DFT results

Formula, Space group, Method, Result
cubic antiperovskite trisodium oxybromide, -, r²SCAN with spin–orbit coupling, valence-band split-off energy 0.051 eV; VB spin splitting 0.00 meV; valence-band spin-splitting coefficient α 0.00 eV Å; SOC-induced conduction-band spin splitting 0.00 meV; spin-splitting parameter α of the conduction band 0.00 eV Å
Ba2ScSbO6, Fm-3m, r²SCAN with spin–orbit coupling, valence-band split-off energy 0.018 eV; VB spin splitting 0.00 meV; valence-band spin-splitting coefficient α 0.00 eV Å; SOC-induced conduction-band spin splitting 0.00 meV; spin-splitting parameter α of the conduction band 0.00 eV Å
Sr2BeZrS5, Cmc2_1, r²SCAN with spin–orbit coupling, valence-band split-off energy 0.079 eV; VB spin splitting 18 meV; valence-band spin-splitting coefficient α 0.22 eV Å; SOC-induced conduction-band spin splitting 0.00 meV
Ca4Sb2S, I4/mmm, r²SCAN with spin–orbit coupling, valence-band split-off energy 0.53 eV; VB spin splitting 0.00 meV; valence-band spin-splitting coefficient α 0.00 eV Å; SOC-induced conduction-band spin splitting 0.00 meV; spin-splitting parameter α of the conduction band 0.00 eV Å
MgHgSe2, Cm, r²SCAN with spin–orbit coupling, valence-band split-off energy 0.29 eV; VB spin splitting 7 meV; valence-band spin-splitting coefficient α 0.33 eV Å; SOC-induced conduction-band spin splitting 0.00 meV; spin-splitting parameter α of the conduction band 0.07 eV Å
Ca2HgAs2, Cmc2_1, r²SCAN with spin–orbit coupling, valence-band split-off energy 0.25 eV; VB spin splitting 0.00 meV; valence-band spin-splitting coefficient α 0.26 eV Å; SOC-induced conduction-band spin splitting 0.00 meV; spin-splitting parameter α of the conduction band 0.10 eV Å
Cu4ZrTe4, I-42m, r²SCAN with spin–orbit coupling, valence-band split-off energy 0.20 eV; VB spin splitting 0.00 meV; SOC-induced conduction-band spin splitting 0.00 meV; spin-splitting parameter α of the conduction band 0.06 eV Å
RaS, Fm-3m, r²SCAN with spin–orbit coupling, valence-band split-off energy 0.61 eV; VB spin splitting 0.00 meV; valence-band spin-splitting coefficient α 0.00 eV Å; SOC-induced conduction-band spin splitting 0.00 meV; spin-splitting parameter α of the conduction band 0.00 eV Å
Cd3ZnSe4, P-43m, r²SCAN with spin–orbit coupling, valence-band split-off energy 0.36 eV; VB spin splitting 1 meV; SOC-induced conduction-band spin splitting 0.00 meV
LiCu2AsSe4, I-42m, r²SCAN with spin–orbit coupling, valence-band split-off energy 0.15 eV; VB spin splitting 0.00 meV; valence-band spin-splitting coefficient α 0.18 eV Å; SOC-induced conduction-band spin splitting 0.00 meV; spin-splitting parameter α of the conduction band 0.23 eV Å
NaBaIrH6, F-43m, r²SCAN with spin–orbit coupling, valence-band split-off energy 0.56 eV; VB spin splitting 0.00 meV; SOC-induced conduction-band spin splitting 6 meV; spin-splitting parameter α of the conduction band 0.18 eV Å
Mg3NF3, Pm-3m, r²SCAN with spin–orbit coupling, valence-band split-off energy 0.012 eV; VB spin splitting 0.00 meV; valence-band spin-splitting coefficient α 0.00 eV Å; SOC-induced conduction-band spin splitting 0.00 meV; spin-splitting parameter α of the conduction band 0.00 eV Å
Sn2GeSi, I-42d, r²SCAN with spin–orbit coupling, valence-band split-off energy 0.36 eV; VB spin splitting 0.00 meV; SOC-induced conduction-band spin splitting 0.00 meV
LiCdSb, F-43m, r²SCAN with spin–orbit coupling, valence-band split-off energy 0.65 eV; VB spin splitting 0.00 meV; SOC-induced conduction-band spin splitting 0.00 meV
RbAg3HfSe4, P-43m, r²SCAN with spin–orbit coupling, valence-band split-off energy 0.053 eV; VB spin splitting 0.00 meV; SOC-induced conduction-band spin splitting 0.00 meV
Ag2InAlSe4, I-4, r²SCAN with spin–orbit coupling, valence-band split-off energy 0.20 eV; VB spin splitting 27 meV; valence-band spin-splitting coefficient α 0.30 eV Å; SOC-induced conduction-band spin splitting 0.00 meV
zinc-blende beryllium polonide, -, r²SCAN with spin–orbit coupling, valence-band split-off energy 2.88 eV; VB spin splitting 0.00 meV; SOC-induced conduction-band spin splitting 0.00 meV
Li2BaCl4, I-42d, r²SCAN with spin–orbit coupling, valence-band split-off energy 0.12 eV; VB spin splitting 0.00 meV; SOC-induced conduction-band spin splitting 0.00 meV
CdZnTeSe, I212121, r²SCAN with spin–orbit coupling, valence-band split-off energy 0.64 eV; VB spin splitting 0.00 meV; SOC-induced conduction-band spin splitting 0.00 meV
Na2Y2HfSe6, C2/m, r²SCAN with spin–orbit coupling, valence-band split-off energy 0.45 eV; VB spin splitting 0.00 meV; valence-band spin-splitting coefficient α 0.00 eV Å; SOC-induced conduction-band spin splitting 0.00 meV; spin-splitting parameter α of the conduction band 0.00 eV Å
hexagonal BaBr2, P-62m, r²SCAN with spin–orbit coupling, valence-band split-off energy 0.54 eV; VB spin splitting 0.00 meV; SOC-induced conduction-band spin splitting 0.00 meV
RaBrF, P4/nmm, r²SCAN with spin–orbit coupling, valence-band split-off energy 0.64 eV; VB spin splitting 0.00 meV; valence-band spin-splitting coefficient α 0.00 eV Å; SOC-induced conduction-band spin splitting 0.00 meV; spin-splitting parameter α of the conduction band 0.00 eV Å
LiYSe2, R-3m, r²SCAN with spin–orbit coupling, valence-band split-off energy 0.42 eV; VB spin splitting 0.00 meV; valence-band spin-splitting coefficient α 0.00 eV Å; SOC-induced conduction-band spin splitting 0.00 meV; spin-splitting parameter α of the conduction band 0.00 eV Å
cubic perovskite cesium strontium chloride, -, r²SCAN with spin–orbit coupling, valence-band split-off energy 0.061 eV; VB spin splitting 0.00 meV; valence-band spin-splitting coefficient α 0.00 eV Å; SOC-induced conduction-band spin splitting 0.00 meV; spin-splitting parameter α of the conduction band 0.00 eV Å